Y2HfN3 in Immm
functional: r2SCAN
wavelength (dip in reflectance): 550 nm
reflectance (dip in reflectance): 2 %

Sr3Mg2In7 in R-3m
functional: r2SCAN
wavelength (dip in reflectance): 570 nm
reflectance (dip in reflectance): 63 %

Cu3Zn in I4/mmm
functional: r2SCAN
wavelength (dip in reflectance): 410 nm
reflectance (dip in reflectance): 38 %

Mg2RhGeSi in C2/m
functional: r2SCAN
wavelength (dip in reflectance): 530 nm
reflectance (dip in reflectance): 44 %

Cr2Ir3Zn in P4/mmm
functional: r2SCAN
wavelength (dip in reflectance): 480 nm
reflectance (dip in reflectance): 58 %

Y3NbRu4 in P4/mmm
functional: r2SCAN
wavelength (dip in reflectance): 480 nm
reflectance (dip in reflectance): 45 %

ZrTi2PdN in P4/mmm
functional: r2SCAN
wavelength (dip in reflectance): 590 nm
reflectance (dip in reflectance): 46 %

CaBi3O6 in R-3
functional: r2SCAN
wavelength (dip in reflectance): 690 nm
reflectance (dip in reflectance): 12 %